Computed values

Crystal; Case; Theory; Remark; Result
bare Co(0001); ordered monolayer of the phosphonic acid C12H11O3P (R-PO(OH)2 → RPO3H* + ½ H2, R = biphenyl-4-yl); optB88-vdW on rev-vdW-DF2 geometries; "not checked against measurements; a small difference, which magnifies errors"; "incremental reaction energy per added molecule (3.17 → 3.81 nm⁻², negative if exothermic) -2.0 eV; incremental reaction energy per added molecule (3.81 → 4.76 nm⁻², negative if exothermic) -2.5 eV"
hydroxylated anatase TiO2 (001) facet with 4.7 singly coordinated OH groups per nm²; "O atom (in C6H15O3Ti; bonded to C and Ti) of the adsorbed product of the step O-Ti(OiPr)3* + H2O → O-Ti(OH)(OiPr)2* + iPrOH (earlier: Ti(OiPr)4 binds at O-H and loses OiPr as iPrOH), adsorbed at an areal density of 0.78/nm²"; PBEsol ΔSCF on r2SCAN+rVV10 geometries; "not checked against measurements; the real surface's full reconstruction is left out; the product may have lower forms"; oxygen 1s core-level binding-energy shift relative to O bonded to C and Ti in gaseous Ti(OiPr)4 0.26 eV
alpha-quartz SiO2; S replacing O paired with the Si vacancy, charge -1, spin 1/2, about C1 symmetry, nucleus: O with 1 S at 1.63 Å and 1 Si at 1.65 Å, 1.63 Å from the atom with the most spin; r2SCAN on HSE06 geometries; this charge is never the stable one; "quadrupolar coupling constant χ of oxygen-17 -9.86 MHz; Voronoi atomic spin population ρ 0.074 electrons"
reaction PtCl2(CO)2* → PtCl2(CO)* + CO* on Si-terminated PtSi(011) (axes b < a < c) precovered with 3.8 CH3 per nm²; 1.58 nm² surface supercell; r2SCAN+rVV10//rev-vdW-DF2; "the same calculation in rev-vdW-DF2 missed its lab check on clean surfaces' barriers; only an estimate, as no saddle converged; further bonds break past the saddle"; E_TS relative to the gas-phase reactant -1.92 eV
gaseous TaBr; name: tantalum monobromide; binary-encounter-Bethe (BEB) theory on G0W0 levels//ωB97X-D3(BJ); "not checked against measurements; a ground state's spin is unsure"; "total ionisation cross section σ_ion for 50 eV electrons 11.5 Å²; total ionisation cross section σ_ion for 70 eV electrons 11.2 Å²; total ionisation cross section σ_ion for 100 eV electrons 10.3 Å²; total ionisation cross section σ_ion for 200 eV electrons 7.56 Å²; total ionisation cross section σ_ion for 500 eV electrons 4.21 Å²; total ionisation cross section σ_ion for 1000 eV electrons 2.50 Å²"
reaction Ru(CH2CHCHCH2)(PhEt)(g) → Ru(s) + cyclo[C(CHCH2)CHCHCHCHCH](g) + 2 C2H4(g); PhEt: ethylbenzene; ωB97M-V with measured sublimation enthalpies; this method missed its lab check; reaction enthalpy at 298 K 0.11 eV
adsorbed Bi monomer on ML 1T-SnS2; -; DFT (PBEsol); the same calculation in r2SCAN+rVV10 missed its lab check on barriers; lowest hopping diffusion barrier 0.523 eV
clean Mo(110) surface; band of the twist of CH2 bonded to two Mo and O (one mode per cell) at the reacting site after the step OMe* → H2C=O* + H* (earlier: OMe is adsorbed alone), 1.1 nm² supercell; r2SCAN+rVV10; "such values missed their lab check in r2SCAN+rVV10; the product may have lower forms"; "harmonic vibrational frequency 1104 cm⁻¹; harmonic wavenumber after deuteration (H → D) 831 cm⁻¹"